{"compound": "ordered Li₂Mg₀.₅Zn₀.₅Pt", "space_group": "P4̄m2", "method": "r2SCAN meta-GGA", "hyperbolic bandwidth [eV]": 0.00, "average imaginary part of the interband relative permittivity (800–2500 nm)": 38}
{"compound": "La2Ga3Ge", "space_group": "Fmmm", "method": "r2SCAN meta-GGA", "per-atom electron population of the occupied Ga(4p) states": 2.2, "centre of gravity of the occupied Ga 4p states with respect to the Fermi energy [eV]": -2.74, "per-atom electron population of the occupied Ge(4s) states": 1.2, "centre of gravity of the occupied Ge 4s states with respect to the Fermi energy [eV]": -9.09, "per-atom electron population of the occupied Ge(4p) states": 2.8, "centre of gravity of the occupied Ge 4p states with respect to the Fermi energy [eV]": -2.96}
{"compound": "Rh₃Co₃Nb₂", "space_group": "Pmmm", "method": "r2SCAN meta-GGA", "logarithmic volume derivative of the magnetic moment": 1.64, "bulk modulus [GPa]": 214}
{"compound": "Cs₅AuO₅C", "space_group": "Pmm2", "method": "r2SCAN+rVV10", "VB1–VB2 splitting [eV]": 0.06}
{"compound": "Ag₂LiCl₄", "space_group": "Imma", "method": "r2SCAN shifted to the HSE06 gap", "calculated absorption onset energy minus bandgap [eV]": 0.14, "direct optical absorption onset E_onset at 10 μm⁻¹ [eV]": 1.04, "direct-transition absorption coefficient α(589 nm) [per μm]": 21, "ideal solar conversion efficiency of a 0.5 micron thick PV cell without phonon-assisted absorption [%]": 25.2}
{"compound": "Al₄U", "space_group": "Imma", "method": "r2SCAN meta-GGA", "remark": "metallic, and in good metals electrons carry most of the heat", "B/G": 1.39, "vl [km s⁻¹]": 5.31, "transverse sound velocity [km s⁻¹]": 3.22, "mean sound velocity vm [km s⁻¹]": 3.55, "TD [K]": 397, "κL,min [W/m·K]": 0.92}
{"compound": "ordered Hg₀.₂Cd₀.₈Se", "space_group": "R3m", "method": "r2SCAN+rVV10", "shortest Cd–Se distance [angstrom]": 2.64, "shortest Hg–Se distance [angstrom]": 2.66}
{"compound": "MoTiMnO₆", "space_group": "P4₂nm", "method": "r2SCAN+U shifted to the HSE06 gap", "long-wavelength index of refraction": 2.91, "high-frequency dielectric constant": 8.48, "index of refraction n for 589 nm light": 2.77, "birefringence in the long-wavelength limit": 0.016, "Δn(589 nm)": 0.951, "direct optical absorption onset E_onset at 1 μm⁻¹ [eV]": 1.53}
{"compound": "Al₃AgBa₂Ge₄", "space_group": "P4̄m2", "method": "r2SCAN meta-GGA", "ρλ figure of merit along the worst transport axis [×10⁻¹⁶ Ω m²]": 126}
{"compound": "spinel Hf₃N₄", "method": "r2SCAN meta-GGA", "n-type DOS effective mass [m₀]": 0.58, "conduction band effective density of states Nc at room temperature [cm^-3]": 1.1e+19, "spacing of the two lowest CBs [eV]": 0.00, "mh* [m₀]": 0.72, "m*_DOS,h [m₀]": 2.9, "effective density of states at the valence band edge at room temperature [cm^-3]": 1.3e+20}
{"compound": "Sn₄Al₂La₃", "space_group": "C2/m", "method": "r2SCAN meta-GGA", "C46 [GPa]": 19.1}
{"compound": "Ga₂CuIrBa", "space_group": "P4/mmm", "method": "r2SCAN meta-GGA", "absorption cross section per unit volume of a small sphere in water from 400 to 700 nm [μm²/μm³]": 8.9, "absorption cross section per unit volume of a small sphere in water from 700 to 1350 nm [μm²/μm³]": 2.7}
{"compound": "HfNpAcO₆", "space_group": "P3̄1c", "method": "r2SCAN+U", "volume per atom [Å^3/atom]": 16.1}
{"compound": "Al₃GaZn₃", "space_group": "P6₃/m", "method": "r2SCAN meta-GGA", "Re(ε) at 633 nm": -57, "imaginary permittivity ε″ at 633 nm": 14}
{"compound": "Bi₂ZnCaNa₂", "space_group": "Pmc2₁", "method": "r2SCAN+rVV10", "absorptive part of the interband relative permittivity at 0.5 eV": 2.6, "absorptive part of the interband relative permittivity at 0.75 eV": 2.7, "absorptive part of the interband relative permittivity at 1 eV": 2.9, "absorptive part of the interband relative permittivity at 1.25 eV": 3.6, "absorptive part of the interband relative permittivity at 1.5 eV": 4.7, "absorptive part of the interband relative permittivity at 2 eV": 12}
{"compound": "Al₂Nb₄C", "space_group": "Fd3̄m", "method": "r2SCAN meta-GGA", "shear elastic modulus [GPa]": 102, "elastic modulus [GPa]": 260, "Poisson's ratio": 0.28, "theoretical density [g cm⁻³]": 6.76, "bulk modulus [GPa]": 196, "universal anisotropy factor AU": 0.14}
{"compound": "V₃Fe₂O₈", "space_group": "Cmc2₁", "method": "r2SCAN+U", "⟨q_Bader⟩(Fe) [e]": 1.89, "⟨q_Bader⟩(V) [e]": 2.03, "⟨q_Bader⟩(O) [e]": -1.23}
{"compound": "Ti2FePdCu2Al2", "space_group": "P-4m2", "method": "r2SCAN meta-GGA", "highest spin moment in any atom-centred sphere [Bohr magnetons]": 1.93}
{"compound": "Sn₅Cu₂Ca₅", "space_group": "Immm", "method": "r2SCAN meta-GGA", "density of states at the Fermi energy [per eV per atom]": 0.41}
{"compound": "RbVO₂(SeO₄)·3H₂O", "space_group": "P2₁", "method": "r2SCAN shifted to the HSE06 gap", "index of refraction along a at a wavelength of 589 nm": 1.66, "refractive index along the b axis at 589 nm": 1.71, "refractive index at 589 nm normal to the ab plane": 1.79}
{"compound": "Nb₃Ca₂O₈", "space_group": "C2/m", "method": "r2SCAN meta-GGA", "net spin moment [μ_B/atom]": 0.00}
{"compound": "ordered In₁.₅Ga₀.₅Br₃", "space_group": "Cmc2₁", "method": "r2SCAN+rVV10", "E_form [eV per atom]": -0.79}
{"compound": "GaCrRh₂", "space_group": "P4/mmm", "method": "r2SCAN meta-GGA", "average imaginary part of the interband relative permittivity (800–2500 nm)": 38}
{"compound": "Sn₃AsTe₂", "space_group": "I4/mmm", "method": "r2SCAN+rVV10", "centre of gravity of the occupied As 4p states with respect to the Fermi energy [eV]": -2.78, "per-atom electron population of the occupied Te(5s) states": 1.8, "centre of gravity of the occupied Te 5s states with respect to the Fermi energy [eV]": -11.49, "per-atom electron population of the occupied Te(5p) states": 4.2, "centre of gravity of the occupied Te 5p states with respect to the Fermi energy [eV]": -3.11}
{"compound": "In₆Mg₅", "space_group": "P1̄", "method": "r2SCAN meta-GGA", "remark": "metallic, and in good metals electrons carry most of the heat", "B/G": 2.53, "vl [km s⁻¹]": 3.65, "transverse sound velocity [km s⁻¹]": 1.86, "mean sound velocity vm [km s⁻¹]": 2.08, "TD [K]": 215, "κL,min [W/m·K]": 0.49}
{"compound": "AlFe₅Sc₂B₂", "space_group": "P4/mbm", "method": "r2SCAN meta-GGA", "electric field gradient Vzz at Sc [×10²¹ V/m²]": 1.09, "electric field gradient asymmetry η at the scandium nucleus": 0.92, "abs(CQ) for Sc [MHz]": 5.81, "highest zero-field quadrupole resonance frequency of the Sc nuclei [MHz]": 1.13, "electric field gradient Vzz at Al [×10²¹ V/m²]": 0.94, "electric field gradient asymmetry η at the aluminum nucleus": 0.00}
{"compound": "Sr₃GeTe₄", "space_group": "Pmn2₁", "method": "r2SCAN+rVV10", "E_form [eV per atom]": -1.49}
{"compound": "Zn₁₀Ni₂Y", "space_group": "Fmmm", "method": "r2SCAN meta-GGA", "⟨q_Bader⟩(Y) [e]": 1.66, "⟨q_Bader⟩(Ni) [e]": -0.40, "⟨q_Bader⟩(Zn) [e]": -0.09}
{"compound": "NaCuZrTe3", "space_group": "Pnma", "method": "r2SCAN+rVV10 shifted to the HSE06 gap", "long-wavelength index of refraction": 3.46, "high-frequency dielectric constant": 11.9, "index of refraction n for 589 nm light": 4.11, "birefringence in the long-wavelength limit": 0.749, "Δn(589 nm)": 1.159, "direct optical absorption onset E_onset at 1 μm⁻¹ [eV]": 0.74}
{"compound": "Y5P4O", "space_group": "I4", "method": "r2SCAN meta-GGA", "shear elastic modulus [GPa]": 58.6, "elastic modulus [GPa]": 143, "Poisson's ratio": 0.22, "theoretical density [g cm⁻³]": 4.53, "bulk modulus [GPa]": 83.9, "universal anisotropy factor AU": 0.31}
{"compound": "C₇H₁₀AgN₃O₃", "space_group": "P1̄", "method": "r2SCAN meta-GGA", "r2SCAN gap without SOC [eV]": 2.60}
{"compound": "Ir₂SrAs₂", "space_group": "P3₂21", "method": "r2SCAN meta-GGA", "me* (∥ ab) [m₀]": 0.75, "effective electron mass in the c direction [m₀]": 0.29}